r2SCAN+rVV10 predicts that C16H20O (P21) has a modulus of rigidity (G) of 4.5 GPa, a Young's modulus E of 11.8 GPa, a Poisson's ratio ν of 0.32, a theoretical density of 1.20 g/cc, a bulk modulus of 10.3 GPa and a universal anisotropy index A^U of 0.96.